Calculated properties

With r2SCAN, we obtain for a free-standing 0.63 nm diameter [001] nanowire of Pt2Si [I4/mmm] (12 atoms per repeat, as Pt8Si4) (remark: not checked against measurements) an energy per atom relative to the bulk crystal at 0 K of 1.176 eV/atom and an energy relative to bulk, normalised to the nominal surface area (T = 0 K) of 1.92 J/m^2.
With HSE06, we obtain for a defect pair of Y replacing Hf and F replacing O in m-HfO2 (charge +1, spin 1/2, on the O site with 3 Hf at a mean 2.08 Å, about C1 symmetry, nucleus: F with 2 Hf at 2.11 to 2.26 Å and 1 Y at 2.23 Å, part of the defect, 2.82 Å from the atom with the most spin) (remark: in a test radical the isotropic part was over 25% off the all-electron value) an isotropic ¹⁹F hyperfine coupling constant of 0.79 MHz and an axial component b of the fluorine-19 hyperfine interaction (A∥ = a_iso + 2b) of 4.64 MHz.
Calculations on an O atom (bonded to 2 In and 1 Zn; 3.17 Å from the defect) at interstitial H (charge -1; as H on metal; nearest metals In at 1.8 Å, In at 1.9 Å, In at 3.0 Å, In at 3.4 Å and Zn at 3.7 Å) in amorphous In-Zn oxide (In:Zn = 2:1) with r2SCAN (remark: such values missed their lab check; a learned potential made the glass; usually not the lowest form at this charge; includes a lasting rearrangement of the glass) yield a ¹⁷O C_Q of 4.66 MHz and an asymmetry parameter of the nuclear quadrupole interaction of 0.38.
Calculations on the etch step (*O)SiF3 + Cl(g) → *O• + SiClF3(g) (Cl• breaking the last Si-O back bond, from the Si side; once the site has reacted with 2 HF) on F-covered amorphous SiO2 (4.1 F atoms/nm²) (at a site where one Si atom starts bonded to F at 1.56, F at 1.57, F at 1.57, O at 1.60 Å, 1.45 nm² cell) with HSE06-D3(BJ)//r2SCAN+rVV10 with a CCSD(T) cluster correction (remark: not checked against measurements; one patch of a glass that a learned potential made; one site of one small amorphous model; the surface is metastable, as it has a lower form) yield an E_des of the gaseous product of 0.52 eV.